DFT results

Within PBEsol, SrNa2SiS3Se (Cm) is found to have a hole mass (harmonic mean over directions) of 1.085 m_e, a shear modulus (Hill average) of 18.14 GPa, a Young's modulus (Hill average) of 44.87 GPa, a Poisson's ratio (Hill average) of 0.237 and a longitudinal speed of sound in a polycrystal of 4.103 km/s.

Y6Zn2AlIn3 (I4mm) was studied in HSE06, where its density of states within about 0.4 eV of the Fermi level equals 0.434 states/eV per atom.